Calculated properties

## tetragonal CuNiBi2In8 [I4/mmm]
hybrid DFT (HSE06) results
average volume per atom: 26.0 A^3/atom

## orthorhombic Sc2SiO5 [Cmc21]
DFT (r2SCAN) results
ε(0): 11.5

## triclinic CaAl2Ga2O7 [P-1]
DFT (r2SCAN) results
mean separation ⟨d⟩ between aluminum and its 4 closest neighbors: 1.765 angstrom

## monoclinic K2ThSnS4 [P2/m]
DFT (r2SCAN) results
m_e*: 0.93 m_e

## orthorhombic CaMg2CdO4 [Cmmm]
AFQMC results
cohesion energy: 4.628 eV atom⁻¹

## Nb5TaSn2 [P-4m2]
DFT (r2SCAN) results
average volume per atom: 18.6 A^3/atom

## orthorhombic SnCl3Br [Pmn21]
B3LYP results
computed E_g (direct): 4.550 eV

## monoclinic BeCdSeTe [Cc]
TM results
average volume per atom: 24.4 A^3/atom